AlTlK$_2$O$_4$ in #82 by r2SCAN -> cell volume per atom 16.5 A^3/atom
CuPd$_3$Sr$_2$Si$_2$ in #156 by r2SCAN -> average Bader charge of Sr 1.40 e, average Bader charge of Pd -0.88 e, average Bader charge of Cu -0.22 e, average Bader charge of Si 0.03 e
Fe$_3$LiCs$_2$F$_{12}$ in #166 by r2SCAN+U -> heat of formation -2.84 eV per atom
RhRuFeTi in #216 by r2SCAN -> perceptual lightness L* 81, a* 3, yellowness (b*) -3, CIELAB chroma C* 4
Li$_5$Cr$_3$P$_4$O$_{16}$ in #1 by r2SCAN+U -> mean atoms-in-molecules (AIM) basin volume for Li 3.2 Å^3, mean atoms-in-molecules (AIM) basin volume for Cr 10.6 Å^3, mean atoms-in-molecules (AIM) basin volume for P 2.8 Å^3, mean atoms-in-molecules (AIM) basin volume for O 14.9 Å^3
InCoAs in #31 by r2SCAN -> DOS at the Fermi level 0.39 per eV per atom
AlPt$_6$Pd$_2$ in #136 by r2SCAN -> real part of the dielectric function at 633 nm -17, imaginary part of the dielectric constant at a wavelength of 633 nm 21
C$_3$H$_{14}$AgClN$_6$OS$_3$ in #2 by r2SCAN+rVV10 -> electron effective mass at 14° from the a axis 2.4 m0, electron effective mass at 11° from the normal to the ab plane 4.7 m0, conduction-band effective mass at 14° from [110] 7.4 m0